Computed values

According to HSE06 hybrid DFT, monoclinic Ag2ZnSiO4 (#7) has a total magnetic moment per atom of 0.0 μB per atom.
According to r2SCAN meta-GGA, Ti2RuPd2 (I4/mmm) has a total magnetic moment per atom of 0.0 μB per atom.
According to r²SCAN+U, orthorhombic Mg2VO3 (#71) has a total magnetic moment per atom of 0.0 μB per atom.
At the r2SCAN meta-GGA level, trigonal KMo4C14S8 (#143) shows a total magnetic moment per atom of 0.0 μB per atom.
At the r²SCAN+rVV10 level, rhombohedral ordered Mg0.5Zn0.5Te (#160) shows a total magnetic moment per atom of 0.0 μB per atom.
At the r2SCAN meta-GGA level, orthorhombic LaAlB4 (#55) shows a total magnetic moment per atom of 0.0 μB per atom.
At the r2SCAN meta-GGA level, Ta4InB4 (Immm) shows a total magnetic moment per atom of 0.0 μB per atom.
At the HSE06 hybrid DFT level, tetragonal AgCuBeGeTe4 (#82) shows a total magnetic moment per atom of 0.0 μB per atom.